GdVO₄ (110) deposited on 4H SiC (101̄0)
functional: r2SCAN+rVV10 with HSE06 band edges
remark: 4f levels left out
valence band offset Ev(film) − Ev(substrate): -2.85 eV
conduction band offset Ec(film) − Ec(substrate): -1.54 eV

I-42m Cu2ZnGeS4(001) on Fm-3m YN(100)
functional: r2SCAN+rVV10 with HSE06 band edges
valence band offset Ev(film) − Ev(substrate): -0.35 eV
conduction band offset Ec(film) − Ec(substrate): 0.24 eV

Si (100) deposited on GeS (001)
functional: r2SCAN+rVV10 with HSE06 band edges
valence band offset Ev(film) − Ev(substrate): -0.03 eV
conduction band offset Ec(film) − Ec(substrate): -0.60 eV

P-4m2 AlInAs2(100) [zincblende (110)] on Pnma ScAlO3(100)
functional: r2SCAN+rVV10 with HSE06 band edges
valence band offset Ev(film) − Ev(substrate): 4.23 eV
conduction band offset Ec(film) − Ec(substrate): -0.91 eV

KPrTe₂ (101̄4) deposited on AlP (110)
functional: r2SCAN+rVV10 with HSE06 band edges
remark: 4f levels left out
valence band offset Ev(film) − Ev(substrate): 1.08 eV
conduction band offset Ec(film) − Ec(substrate): 0.42 eV

BiInO₃ (110) deposited on SrO (100)
functional: r2SCAN+rVV10 with HSE06 band edges
valence band offset Ev(film) − Ev(substrate): -0.04 eV

I222 Ag2BaSnSe4(001) on Pna21 MgSiN2(010)
functional: r2SCAN+rVV10 with HSE06 band edges
valence band offset Ev(film) − Ev(substrate): 1.67 eV
conduction band offset Ec(film) − Ec(substrate): -3.04 eV

AlSb (100) deposited on InGaSb₂ (001) [zincblende (100)], fit 4
functional: r2SCAN+rVV10 with dielectric-dependent hybrid r2SCAN band edges
remark: not checked against measurements
valence band offset Ev(film) − Ev(substrate): -0.64 eV
conduction band offset Ec(film) − Ec(substrate): 0.98 eV

InGaAs₂ (100) [zincblende (110)] deposited on Ba₂BiSbO₆ (112̄0)
functional: r2SCAN+rVV10 with HSE06 band edges
valence band offset Ev(film) − Ev(substrate): 1.18 eV
conduction band offset Ec(film) − Ec(substrate): -0.96 eV

KLaO₂ (101̄4) deposited on ZrMo₂O₈ (001)
functional: r2SCAN+rVV10 with HSE06 band edges
valence band offset Ev(film) − Ev(substrate): 1.87 eV
conduction band offset Ec(film) − Ec(substrate): 2.67 eV

I-42d MgGeAs2(100) on I-42d MgSiAs2(100), fit 3
functional: r2SCAN+rVV10
remark: not checked against measurements
valence band offset Ev(film) − Ev(substrate): 0.19 eV
conduction band offset Ec(film) − Ec(substrate): -0.03 eV

MoSe₂ (0001) deposited on KAs (010)
functional: r2SCAN+rVV10 with HSE06 band edges
valence band offset Ev(film) − Ev(substrate): -0.95 eV
conduction band offset Ec(film) − Ec(substrate): -0.90 eV